Task: estimate the r2SCAN result for tetragonal strontium stannate (space group #140).
Answer: E<sub>f</sub> -2.48 eV atom⁻¹

Q: What does r2SCAN+rVV10 give for the (102) surface of Al2CTe (space group I-42d)?
A: The surface energy σ is 1.26 J/m2.

Q: What does HSE06 give for Mg2Sn2AsP3 (space group C2)?
A: The calculated E<sub>gap</sub> is 1.87 eV.

Task: estimate the r2SCAN result for tetragonal Cd<sub>3</sub>Mg<sub>2</sub>TeS<sub>4</sub> (space group #119).
Answer: mean atomic volume 26.0 Å³/atom

Task: estimate the r2SCAN result for the (101) facet of tetragonal Ir<sub>2</sub>Fe<sub>3</sub> (space group #139).
Answer: surface energy σ 2.69 J/m2

Experiment gives Al2Si2O5(OH)4 (P1) a shear modulus of 19.7 GPa (kaolinite) and a Young's modulus of 51.97 GPa (kaolinite).
Q: What does r2SCAN+rVV10 give for Al2Si2O5(OH)4 (space group P1)?
A: The shear elastic modulus is 29 GPa and the elastic modulus (E) is 76 GPa.

As measured, Mn3Cs2S4 (Ibam) has a density of 3.86 g/cm³ (orthorhombic, single crystal, X-ray).
Task: estimate the r2SCAN result for orthorhombic Mn<sub>3</sub>Cs<sub>2</sub>S<sub>4</sub> (space group #72).
Answer: calculated density 3.89 g cm⁻³, ΔE vs. competing phases -87 meV atom⁻¹ and cohesive energy 3.87 eV atom⁻¹

Q: What does the RPA on formation and cohesion (on r2SCAN's orbitals) give for rhombohedral ScYS<sub>2</sub> (space group #166)?
A: The cohesive energy E<sub>coh</sub> from ACFDT-RPA is 5.56 eV atom⁻¹ and the RPA energy of formation ΔE<sub>f</sub> is -2.14 eV atom⁻¹.

Q: What does r2SCAN give for orthorhombic OsMgO<sub>4</sub> (space group #65)?
A: The shear elastic modulus is 86 GPa and the elastic modulus (E) is 221 GPa.

Task: estimate the r2SCAN result for tetragonal Sc<sub>4</sub>SiS<sub>3</sub> (space group #139).
Answer: calculated density 3.43 g cm⁻³, ΔE vs. competing phases -4 meV atom⁻¹, cohesive energy 5.52 eV atom⁻¹ and density of states at the Fermi level 0.37 per eV per atom

Task: estimate the HSE06 result for triclinic ZrHf<sub>7</sub>O<sub>16</sub> (space group #1).
Answer: magnetic moment per atom 0.00 Bohr magnetons per atom

Q: What does r2SCAN give for the (001) surface of Ba3ZnO4 (space group Pnma)?
A: The surface energy σ is 0.58 J/m2.

Task: estimate the r2SCAN+rVV10 result for CoGa2 (space group P4/mmm).
Answer: magnetic moment per atom 0.00 Bohr magnetons per atom

Q: What does r2SCAN+U give for monoclinic CoMgF<sub>6</sub> (space group #12)?
A: The mean atomic volume is 11.9 Å³/atom.

Q: What does HSE06 fit to orders give for tetragonal MnMgTe<sub>2</sub> (space group #115) (transition: Néel)?
A: The Néel temperature in the mean-field approximation from a fit to HSE06 energies of magnetic configurations is 159 K, the Weiss temperature θ from exchange constants fitted to HSE06 spin-configuration energies is -159 K, the magnon band width W<sub>mag</sub> (HSE06 fit to spin configurations) is 16 meV and the HSE06 magnon velocity v<sub>m</sub> by the energy-mapping method is 8.5 km/s.

Q: What does r2SCAN give for the (112) facet of tetragonal Pt<sub>5</sub>SiSb (space group #123)?
A: The surface energy σ is 1.30 J/m2.

Task: estimate the r2SCAN result for tetragonal Al<sub>5</sub>Ti<sub>2</sub>Sc (space group #139).
Answer: E<sub>f</sub> -0.46 eV atom⁻¹

As measured, VSi2 (P6422) has a density of 4.5 g/cm³ (hexagonal).
Task: estimate the r2SCAN result for C40 vanadium disilicide (space group #181).
Answer: calculated density 4.75 g cm⁻³, ΔE vs. competing phases -115 meV atom⁻¹, cohesive energy 5.13 eV atom⁻¹ and density of states at the Fermi level 0.52 per eV per atom

Task: estimate the r2SCAN+rVV10 result for orthorhombic HfSbTe (space group #71).
Answer: shear elastic modulus 56 GPa and elastic modulus (E) 139 GPa

Task: estimate the r2SCAN result for hexagonal Sc<sub>5</sub>Sb<sub>3</sub>S (space group #193).
Answer: calculated E<sub>gap</sub> 0.00 eV

Q: What does r2SCAN give for monoclinic Ca<sub>3</sub>P<sub>14</sub> (space group #14)?
A: The E<sub>f</sub> is -0.50 eV atom⁻¹.

Task: estimate the diffusion Monte Carlo on cohesion (with LDA's fixed nodes) result for cubic sodium magnesium fluoride.
Answer: E<sub>coh</sub> (DMC) 4.55 eV atom⁻¹

Q: What does r2SCAN give for cubic HgMg<sub>3</sub>Te<sub>4</sub> (space group #215)?
A: The calculated density is 4.76 g cm⁻³, the ΔE vs. competing phases is 9 meV atom⁻¹ and the cohesive energy is 2.67 eV atom⁻¹.

Task: estimate the HSEsol result for trigonal Zn<sub>2</sub>SrN<sub>2</sub> (space group #164).
Answer: magnetic moment per atom 0.00 Bohr magnetons per atom

Q: What does the RPA on a reaction (on r2SCAN's orbitals) give for defect chalcopyrite CdGa2Te4 (space group I-4) (reaction: release_Te)?
A: The RPA energy change for loss of Te as the solid element is 0.50 eV per Te atom.

Task: estimate the r2SCAN result for Li3LaS3 (space group R-3).
Answer: bulk modulus 43 GPa

Q: What does r2SCAN+rVV10 give for trigonal NaGeSbTe<sub>3</sub> (space group #156)?
A: The E<sub>f</sub> is -0.36 eV atom⁻¹.

Task: estimate the r2SCAN result for tetragonal MoTiN<sub>2</sub> (space group #123).
Answer: bulk modulus 288 GPa

Q: What does r2SCAN+U give for Ce8Gd2O19 (space group P-4m2)?
A: The E<sub>f</sub> is -3.75 eV atom⁻¹.

Task: estimate the HSE06+D3 result for Ge3C6O6N2H14 (space group P21212).
Answer: calculated E<sub>gap</sub> 5.55 eV

Q: What does an optimally tuned hybrid (PBE-based, with a spin-orbit correction) give for sulvanite-type copper tantalum telluride?
A: The offset of the lowest direct gap above the band gap, calculated with the optimally tuned hybrid is 0.66 eV.

Task: estimate the r2SCAN result for trigonal lithium hexafluorostannate (space group #162).
Answer: magnetic moment per atom 0.00 Bohr magnetons per atom